Bi3La [I4/mmm, #139]
functional: r²SCAN+rVV10
5d orbital population per La atom (occupied states): 2.2
4f orbital population per La atom (occupied states): 0.2
band center ε_4f − EF of occupied La states: -1.01 eV
6s orbital population per Bi atom (occupied states): 1.8
band center ε_6s − EF of occupied Bi states: -10.77 eV
6p orbital population per Bi atom (occupied states): 3.2

CrFrO8Se2 [R-3, #148]
functional: r²SCAN+U
3d orbital population per Cr atom (occupied states): 4.0
occupied Cr 3d band centre relative to the VBM: -2.11 eV
4p orbital population per Se atom (occupied states): 1.4
occupied Se 4p band centre relative to the VBM: -6.11 eV
2p orbital population per O atom (occupied states): 4.9
occupied O 2p band centre relative to the VBM: -2.99 eV

Ba6ClI2N3 [P-3m1, #164]
functional: r²SCAN+rVV10
5p orbital population per Ba atom (occupied states): 6.0
occupied Ba 5p band centre relative to the VBM: -12.67 eV
2p orbital population per N atom (occupied states): 4.8
occupied N 2p band centre relative to the VBM: -0.51 eV
5p orbital population per I atom (occupied states): 5.7
occupied I 5p band centre relative to the VBM: -3.35 eV

BaNi2Sn2 [C2/m]
functional: r²SCAN
5p orbital population per Sn atom (occupied states): 3.1
band center ε_5p − EF of occupied Sn states: -2.65 eV

Mg5Ag2Ga [Pbam]
functional: r²SCAN
4d orbital population per Ag atom (occupied states): 9.9
band center ε_4d − EF of occupied Ag states: -5.44 eV
4s orbital population per Ga atom (occupied states): 1.7
band center ε_4s − EF of occupied Ga states: -6.40 eV
4p orbital population per Ga atom (occupied states): 3.7
band center ε_4p − EF of occupied Ga states: -2.63 eV

NaInThBr6 [P-31c]
functional: r²SCAN+rVV10
4p orbital population per Br atom (occupied states): 5.4
occupied Br 4p band centre relative to the VBM: -2.49 eV

C13H13NO2 [P-1]
functional: r²SCAN+rVV10
2p orbital population per C atom (occupied states): 2.8
occupied C 2p band centre relative to the VBM: -4.98 eV
1s orbital population per H atom (occupied states): 0.7
occupied H 1s band centre relative to the VBM: -5.20 eV
2p orbital population per O atom (occupied states): 4.5
occupied O 2p band centre relative to the VBM: -4.34 eV

ClO3SbTe [Pnma, #62]
functional: r²SCAN+rVV10
5p orbital population per Te atom (occupied states): 1.9
occupied Te 5p band centre relative to the VBM: -4.47 eV
3p orbital population per Cl atom (occupied states): 5.6
occupied Cl 3p band centre relative to the VBM: -1.10 eV
2p orbital population per O atom (occupied states): 5.0
occupied O 2p band centre relative to the VBM: -3.09 eV

AgAu2F8 [P2_1/c, #14]
functional: r²SCAN
4d orbital population per Ag atom (occupied states): 9.3
occupied Ag 4d band centre relative to the VBM: -2.25 eV
5d orbital population per Au atom (occupied states): 8.6
occupied Au 5d band centre relative to the VBM: -2.95 eV
2p orbital population per F atom (occupied states): 5.6
occupied F 2p band centre relative to the VBM: -3.26 eV

AuCl4I [C2/c, #15]
functional: r²SCAN+rVV10
5d orbital population per Au atom (occupied states): 9.0
occupied Au 5d band centre relative to the VBM: -4.12 eV
5p orbital population per I atom (occupied states): 4.7
occupied I 5p band centre relative to the VBM: -1.19 eV
3p orbital population per Cl atom (occupied states): 5.3
occupied Cl 3p band centre relative to the VBM: -2.51 eV

C18H20B2F6MnN12Sb [P-1, #2]
functional: r²SCAN+rVV10
2p orbital population per B atom (occupied states): 1.8
occupied B 2p band centre relative to the VBM: -5.85 eV
2p orbital population per C atom (occupied states): 2.8
occupied C 2p band centre relative to the VBM: -5.71 eV
2p orbital population per N atom (occupied states): 3.4
occupied N 2p band centre relative to the VBM: -6.17 eV

La2SiZn3 [Fmmm, #69]
functional: r²SCAN
3p orbital population per Si atom (occupied states): 3.5
band center ε_3p − EF of occupied Si states: -2.21 eV